{"formula": "KInSe2", "sg": "I-42d", "xc": "MACE-MPA-0 (machine-learned potential)", "ΔH_f [eV atom⁻¹]": -0.90}
{"formula": "L10 FeNi (110) surface", "case": "film thickness 7.1 Å", "xc": "PET-OMat-S (machine-learned potential)", "surface energy γ [J/m2]": 2.49}